Computed values

| Compound | Symmetry | Case | Functional | Remark | Result |
|---|---|---|---|---|---|
| ferroelectric LN | - | substitutional lead on the niobium site | r²SCAN | this charge state isn't settled | Q_Bader(Pb), q = +3 2.16 e |
| trigonal yttrium oxide fluoride | - | substitutional lead on the yttrium site | r²SCAN | - | Q_Bader(Pb), q = +1 2.18 e; Q_Bader(Pb), q = -1 1.45 e |
| wurtzite CdS | P63mc | Pb on Cd's site | r²SCAN+rVV10 | - | Q_Bader(Pb), q = +2 1.29 e; Q_Bader(Pb), q = +1 1.12 e; Q_Bader(Pb), q = 0 1.04 e |